Calculations on monoclinic CuHg$_{2}$GaTe$_{3}$S [#8] with r2SCAN meta-GGA yield a formation energy of -0.28 eV per atom.